Calculated properties

1. SrLu2HfO6 (space group No. 148): LAK mean electron effective mass 0.45 m_e
2. PrNi5 (space group P6/mmm), +2.4% biaxial strain in the (0001) plane, other dimensions held: PBEsol+SOC largest orbital moment on one atom, in size 1.256 μB
3. Sc2Ir11AuIn2 (space group No. 139): LDA (VWN) density of states within about 0.4 eV of the Fermi level 0.934 states/eV per atom
4. Nb3V5Pd (space group No. 44): DFT-PBEsol volume 14.7 Å³/atom
5. SiBi4Se7 (space group No. 164), -1.5% biaxial strain in the (0001) plane: mTASK theoretical smallest direct gap 1.112 eV
6. InRuNi2C (space group No. 123): PBEsol+DMFT largest lasting moment of a d shell in the paramagnet 0.133 μB, largest instantaneous moment of a d shell 1.502 μB, mass enhancement of the quasiparticles 1.250
7. Hf3PbC2 (space group No. 194): DFT-r2SCAN volume 16.0 Å³/atom
8. IrNiCu2 (space group C2/m), +2% biaxial strain in the (100) plane: PET-OMat-S (machine-learned potential) energy relative to the unstrained cell 11.39 meV/atom, mean in-plane stress, positive in tension 7.131 GPa